Computed values

Crystal, System, Functional, Remark, "Lowest removal energy found among the sites, with any ligands supplied by the surface [eV]"
"initially bare amorphous Al2O3, after adsorbing 2.7 HF per nm²", "removal of one surface atom as H2O(g), 1.11 nm² cell", rev-vdW-DF2//r2SCAN+rVV10, "not checked against measurements; a rebuilt layer, which a real surface needn't reach; an upper bound; one patch of a glass that a learned potential made", 2.96
initially clean Ge(100)-p(2×2) with buckled dimers after adsorption of 3.1 Cl atoms per nm², "removal of one surface atom as GeCl(g), 1.28 nm² cell", HSE06//r2SCAN+rVV10, not checked against measurements; an upper bound, 4.41
free-OH-terminated a-SiO2 with 5.5 HCl/nm² adsorbed (rearranged structure), "removal of one surface atom as SiCl4(g), 1.45 nm² cell", rev-vdW-DF2//r2SCAN+rVV10, "not checked against measurements; a rebuilt layer, which a real surface needn't reach; an upper bound; one patch of a glass that a learned potential made", 1.56
"initially bare Si0.5Ge0.5(100), with buckled dimers (p(2×2)), after adsorbing 8.2 Br per nm²", "removal of one surface atom as SiBr3(g), 1.23 nm² cell", RPBE//r2SCAN+rVV10, "not checked against measurements; a rebuilt layer, which a real surface needn't reach; an upper bound; one random arrangement of the alloy", 0.62